With MACE-MPA-0 (machine-learned potential), we obtain for YScO₃ (R3̄c, no. 167) a total energy with respect to the R3̄ structure of 65.76 meV/atom.

Calculations on C (P43212) with LDA yield a total energy with respect to the R3̄ structure of 71.01 meV/atom.

With MACE-MPA-0 (machine-learned potential), we obtain for rhombohedral LiNbO₃ (R3c, no. 161) (started as R3c) a total energy with respect to the R3̄ structure of -14.57 meV/atom.

With PBEsol, we obtain for KSbO₃ (Fd3̄m, no. 227) a total energy with respect to the R3̄ structure of 26.04 meV/atom.